Computed values

r2SCAN+rVV10 run on MgIrAl₂ (space group Fm3̄m) finished: E_f = -0.54 eV/atom
DFT-HSE06 run on NaLa₂Al₃Hf₂O₁₂ (space group I4₁/acd) finished: E_f = -3.33 eV/atom
DFT-r2SCAN run on SrCdB₈O₁₄ (space group Pmn2₁) finished: E_f = -2.60 eV/atom
DFT-r2SCAN run on UZrC2 (space group I41/amd) finished: E_f = -0.62 eV/atom
DFT-r2SCAN run on TlSrO2 (space group R-3m) finished: E_f = -1.71 eV/atom
DFT-r2SCAN run on lanthanum dialuminide (space group P6/mmm) finished: E_f = -0.51 eV/atom; vs experimental value: LaAl2 (Fd-3m): formation enthalpy = -150.7 kJ/mol
r2SCAN+rVV10 run on ordered In₀.₅Al₀.₅P (space group Pmc2₁) finished: E_f = -0.53 eV/atom
DFT-r2SCAN run on Ta₂Ru₄SnGe (space group P4/mmm) finished: E_f = -0.37 eV/atom
r2SCAN+D4 run on Lu₂HfS₅ (space group P1̄) finished: E_f = -2.12 eV/atom
r2SCAN+rVV10 run on Bi₁₄O₁₆(SO₂)(SO₄)₄ (space group C2) finished: E_f = -1.45 eV/atom
r2SCAN+rVV10 run on NaTa4Sb2 (space group I4/mmm) finished: E_f = -0.24 eV/atom
r2SCAN+rVV10 run on Cs9PTe3 (space group Pm-3m) finished: E_f = -0.97 eV/atom